{"formula": "cluster of 2 Ru atoms on the bare monoclinic ZrO2(-111) surface", "case": "lowest form found, unreacted with the surface", "xc": "rev-vdW-DF2", "remark": "the same calculation in r2SCAN+rVV10 missed its lab check", "formation energy per atom relative to the bulk metal [eV]": 3.35, "E_b = (E_slab + n E_atom − E_cluster/slab)/n [eV]": 3.81}
{"formula": "Si (elemental silicon)", "case": "Nb(i) defect, in its lowest form at each charge", "xc": "DD-r2SCAN", "remark": "the spin is unsure", "transition level ε(+/0) measured from the VBM [eV]": 0.54, "linear pressure coefficient of ε(+1/0) − E_VBM [meV/GPa]": -15, "pressure coefficient of the (+1/0) transition level relative to the conduction band, as depth below the CBM [meV/GPa]": -2, "expt.": "Si (Fd-3m): defect level above the valence band 0.62 eV (for Nb, donor, interstitial)"}
{"formula": "gas-phase electron-impact dissociative ionization WSF + e⁻ → S⁺ + WF + 2e⁻", "xc": "ωB97M-V//ωB97X-D3(BJ)", "remark": "not checked against measurements", "E_th (thermochemical, 0 K) [eV]": 15.97}
{"formula": "diamond (carbon)", "case": "B(i) defect, neutral, 1 unpaired electron", "xc": "DFT (r2SCAN)", "distance between B and its 2 nearest C neighbours [angstrom]": 1.57, "spring constant along the B–C axis for each of the 2 nearest C atoms [eV/Å²]": 16.8, "3rd shortest B–C interatomic distance [angstrom]": 1.59, "B–C bond-stretching force constant k (3rd closest C atom) [eV/Å²]": 14.0, "separation between boron and its 4th closest neighboring carbon atom [angstrom]": 1.65, "k_stretch(B–C) for the 4th nearest C [eV/Å²]": 8.0}
{"formula": "gas-phase dissociative electron attachment e⁻ + SiMe3(CH2tBu) → SiMe2(CH2tBu) + CH3⁻", "xc": "r2SCAN-D4//ωB97X-D3(BJ)", "remark": "not checked against measurements", "E_th (thermochemical, 0 K) [eV]": 3.68}
{"formula": "gaseous Sn(vinyl)2", "case": "name: divinyltin", "xc": "binary-encounter-Bethe (BEB) theory on Hartree-Fock orbitals with an ωB97M-V threshold", "remark": "not checked against measurements", "peak electron-impact total ionization cross section (TICS) [Å²]": 14.4, "position of the maximum in the electron ionisation cross-section [eV]": 63}
{"formula": "amorphous mixed oxide of indium, gallium and zinc in the atomic proportions 4:1:1", "case": "In atom (bonded to 5 O; to 4 O without the defect; 3.41 Å from the defect) at interstitial H (charge -1; as a hydroxyl; nearest metals Zn at 2.5 Å, In at 2.8 Å, In at 2.8 Å, Ga at 3.0 Å and Ga at 3.1 Å)", "xc": "HSE06 on r2SCAN geometries", "remark": "such values missed their lab check, which had only other elements; a learned potential made the glass; it may ionize in a larger cell; metals trap two of the electrons, and in HSE06 such forms are almost never as stable as charge +1", "¹¹⁵In NMR quadrupolar coupling parameter C_Q [MHz]": 256}
{"formula": "elementary step TiI2* → TiI* + I* on the Si-terminated (210) surface of TiSi (cell with b < c < a)", "xc": "harmonic transition-state theory on r2SCAN+rVV10//rev-vdW-DF2", "remark": "the same calculation in rev-vdW-DF2 missed its lab check on barriers", "lg(k_fwd/s⁻¹) at 200 °C": 0.8, "lg(k_fwd/s⁻¹) at 300 °C": 2.9, "lg(k_fwd/s⁻¹) at 400 °C": 4.4, "log10 of the backward rate constant in site⁻¹ s⁻¹ at 300 °C and unit coverages": 10.2}